{"formula": "Ag3SO4", "sg": "Fm-3m, No. 225", "xc": "r²SCAN", "V/N [Å³ per atom]": 13.8}
{"formula": "SrSn2Bi", "sg": "R-3m, No. 166", "xc": "r²SCAN", "V/N [Å³ per atom]": 31.0}
{"formula": "Cd2ZnSe3", "sg": "Cc", "xc": "HSE", "V/N [Å³ per atom]": 26.9}
{"formula": "Cs2Bi6O3S6Cl2", "sg": "C2/m, No. 12", "xc": "r2SCAN+rVV10", "V/N [Å³ per atom]": 24.8}
{"formula": "Ca3La2Ni6", "sg": "R-3m, No. 166", "xc": "r2SCAN+rVV10", "V/N [Å³ per atom]": 23.3}
{"formula": "Co2NiSn3", "sg": "Cmmm, No. 65", "xc": "r²SCAN", "V/N [Å³ per atom]": 17.0}
{"formula": "CuTi31N32", "sg": "Pm-3m, No. 221", "case": "treated as non-magnetic", "xc": "r²SCAN", "V/N [Å³ per atom]": 9.5}
{"formula": "Rb2Nb25Sb6Te4I2", "sg": "P-4m2, No. 115", "xc": "r2SCAN+rVV10", "V/N [Å³ per atom]": 23.2}
{"formula": "TaNb2O4(PO4)2F", "sg": "P21/c, No. 14", "xc": "r2SCAN+rVV10", "V/N [Å³ per atom]": 14.3}
{"formula": "Ca3Cd7(OH)10Cl10", "sg": "P3m1, No. 156", "xc": "HSE06+D3", "V/N [Å³ per atom]": 14.8}
{"formula": "YHf6N9", "sg": "R-3, No. 148", "xc": "r2SCANh", "V/N [Å³ per atom]": 13.8}
{"formula": "LaMgAgAs2", "sg": "P3m1", "xc": "r²SCAN", "V/N [Å³ per atom]": 23.9}
{"formula": "Ba4Sc3O8", "sg": "I4/mmm, No. 139", "xc": "r²SCAN", "V/N [Å³ per atom]": 16.9}
{"formula": "LiZn8Be6AlS16", "sg": "P1, No. 1", "xc": "r2SCAN+rVV10", "V/N [Å³ per atom]": 17.3}
{"formula": "LaZn3AlTi3O12", "sg": "R-3", "xc": "r²SCAN", "V/N [Å³ per atom]": 10.5}
{"formula": "HgZr4N3", "sg": "P63/mmc", "xc": "GGA-PBEsol", "V/N [Å³ per atom]": 14.3}